Calculated properties

Hf2PdNi3Al2 in P3m1 (-1% uniaxial strain along [11-20]) was studied in PBEsol+DMFT, where its largest lasting moment of a d shell in the paramagnet equals 0.052 μB, its largest instantaneous moment of a d shell equals 1.019 μB and its mass enhancement of the quasiparticles equals 1.080. Hf₄MnGa in P4/mcc was studied in PBEsol+DMFT, where its largest lasting moment of a d shell in the paramagnet equals 0.429 μB, its largest instantaneous moment of a d shell equals 1.988 μB and its mass enhancement of the quasiparticles equals 1.133. Within PBEsol+DMFT, V₂FeNi₃ in P4/mmm is found to have a largest lasting moment of a d shell in the paramagnet of 2.146 μB and a largest instantaneous moment of a d shell of 2.551 μB. FeCo₂B in Pnma was studied in PBEsol+DMFT, where its largest lasting moment of a d shell in the paramagnet equals 1.882 μB and its largest instantaneous moment of a d shell equals 2.388 μB.